compound, case, theory, remark, result
amorphous SiO2 film surface with an areal OH density of 4.1/nm², "reaction O-[C3H9Si]* + TiBr4 → O-TiBr3* + [C3H9Si]Br at a full inhibitor layer of (dimethylamino)trimethylsilane (bound by SiMe3(NMe2) + H* → SiC3H9* + C2H7N; 2.8 per nm²), 1.45 nm² periodic slab model", rev-vdW-DF2//r²SCAN+rVV10, not checked against measurements; one patch of a glass that a learned potential made; the slab has a lower form, "energy of the transition state with respect to the separated reactants 1.64 eV; activation barrier from the adsorbed state 2.05 eV; reaction energy before product desorption, relative to the separated reactants 0.32 eV; reaction energy from the separated reactants to the separated products 0.00 eV"
amorphous HfO2 film surface with an areal OH density of 6.7/nm², "reaction O-H* + ZrCp(NMe2)3 → O-Zr(C5H5)(NMe2)2* + HNMe2 (ZrCp(NMe2)3 = (cyclopentadienyl)tris(dimethylamido)zirconium) at a full inhibitor layer of aniline (bound by aniline + OH* → C6H6N* + H2O; 4.2 per nm²), 1.19 nm² periodic slab model", rev-vdW-DF2//r²SCAN+rVV10, "not checked against measurements; a surface atom is drawn up, over an unknown barrier; from a constrained structure, not a true saddle; one patch of a glass that a learned potential made", energy of the transition state with respect to the separated reactants 1.36 eV; activation barrier from the adsorbed state 2.01 eV
pristine (100) surface of TiN, "reaction Ru(tmm)(CO)3 → Ru(tmm)(CO)2* + CO* (Ru(tmm)(CO)3 = tricarbonyl(trimethylenemethane)ruthenium) at a full inhibitor layer of 1,3-dimethylimidazol-2-ylidene (bound by IMe → C5H7N2* + ½ H2; 3.4 per nm²), less one molecule per cell,, 1.78 nm² periodic slab model", optB88-vdW//r²SCAN+rVV10, not checked against measurements; a higher saddle may lie on the way; an unconfirmed saddle; its electronic state is in doubt, "energy of the transition state with respect to the separated reactants 0.54 eV; activation barrier from the adsorbed state 1.44 eV; transition-state destabilization by the inhibitor (positive if raised), inhibited minus uninhibited surface at their respective best sites 1.12 eV"
clean Ru(0001) surface, "reaction Hf(NMe2)4 → C8H23HfN4* + H* (by C-H scission; Hf(NMe2)4 = tetrakis(dimethylamido)hafnium) at a full inhibitor layer of 1-octanethiol (bound by OctSH → C8H17S* + ½ H2; 5.7 per nm²), less one molecule per cell,, 1.57 nm² periodic slab model", optB88-vdW//r²SCAN+rVV10, "not checked against measurements; from a constrained structure, not a true saddle; the reference layer relaxed to a lower form", "energy of the transition state with respect to the separated reactants 2.59 eV; activation barrier from the adsorbed state 3.43 eV; transition-state destabilization by the inhibitor (positive if raised), inhibited minus uninhibited surface at their respective best sites 5.32 eV"
clean Cu(111) surface, "reaction SiH2(NEt2)2 → C8H21N2Si* + H* (by C-H scission; SiH2(NEt2)2 = bis(diethylamino)silane) at a full inhibitor layer of butanethiol (bound by BuSH → C4H9S* + ½ H2; 6.1 per nm²), 1.48 nm² periodic slab model", rev-vdW-DF2//r²SCAN+rVV10, "not checked against measurements; a surface atom is drawn up, over an unknown barrier; from a constrained structure, not a true saddle", "energy of the transition state with respect to the separated reactants 3.06 eV; activation barrier from the adsorbed state 3.50 eV; transition-state destabilization by the inhibitor (positive if raised), inhibited minus uninhibited surface at their respective best sites 3.28 eV"
hydroxylated hexagonal La2O3(0001) (10.0 OH/nm²), "reaction MoO2Cl2 → MoO2Cl* + Cl*, 1.20 nm² periodic slab model", optB88-vdW//r²SCAN+rVV10, "r2SCAN+rVV10 missed its lab check on barriers; a higher saddle may lie on the way; an unconfirmed saddle; other bonds change too; the slab has a lower form; the surface has many forms, and lower ones may exist", energy of the transition state with respect to the separated reactants -2.83 eV
clean W(110) surface, "reaction [C4H9S]* + ZrCl4 → Cl* + [C4H9S]ZrCl3 at a full inhibitor layer of butanethiol (bound by BuSH → C4H9S* + ½ H2; 6.1 per nm²), 1.48 nm² periodic slab model", r²SCAN+rVV10, not checked against measurements; the top may be a constrained point on the way into the layer, energy of the transition state with respect to the separated reactants 3.34 eV
bare Mo(110), "reaction [C4H9S]* + MoO2(acac)2 → acac* + [C4H9S]MoO2(acac) (MoO2(acac)2 = bis(acetylacetonato)dioxomolybdenum) at a full inhibitor layer of butanethiol (bound by BuSH → C4H9S* + ½ H2; 5.9 per nm²), less one molecule per cell,, 1.54 nm² cell", r²SCAN+rVV10, "not checked against measurements; from a constrained structure, not a true saddle; the top may be a constrained point on the way into the layer", energy of the transition state with respect to the separated reactants 2.09 eV
clean C54-TiSi2(001) surface, "reaction [C2H5O]* + MoCl5 → Cl* + [C2H5O]MoCl4* at a full inhibitor layer of ethanol (bound by EtOH → C2H5O* + H*; 5.1 per nm²), less one molecule per cell,, 1.57 nm² periodic slab model", optB88-vdW//r²SCAN+rVV10, "not checked against measurements; from a constrained structure, not a true saddle; the slab has a lower form", energy of the transition state with respect to the separated reactants -1.37 eV; activation barrier from the adsorbed state 1.13 eV
amorphous Al2O3 film surface with an areal OH density of 7.2/nm², "reaction O-[C4H11Si]* + MoO2Cl2 → O-MoOCl2(O[C4H11Si])* at a full inhibitor layer of butylsilane (bound by SiH3(nBu) + H* → SiC4H11* + H2; 2.7 per nm²), 1.11 nm² periodic slab model", r²SCAN+rVV10, "not checked against measurements; from a constrained structure, not a true saddle; one patch of a glass that a learned potential made; the slab has a lower form", energy of the transition state with respect to the separated reactants 0.04 eV; activation barrier from the adsorbed state 0.79 eV
"distorted cubic TaN(100), bare", "reaction Ta(NMe2)5 → Ta(NMe2)4* + NMe2* (Ta(NMe2)5 = pentakis(dimethylamido)tantalum) at a full inhibitor layer of bis(dimethylamino)dimethylsilane (bound by SiMe2(NMe2)2 → SiC4H12N* + C2H6N*; 1.3 per nm²), less one molecule per cell,, 1.54 nm² periodic slab model", optB88-vdW//r²SCAN+rVV10, "not checked against measurements; from a constrained structure, not a true saddle; its electronic state is in doubt; the ideal slab's distortion is peculiar to this cell", "energy of the transition state with respect to the separated reactants -1.75 eV; activation barrier from the adsorbed state 0.08 eV; transition-state destabilization by the inhibitor (positive if raised), inhibited minus uninhibited surface at their respective best sites 0.59 eV"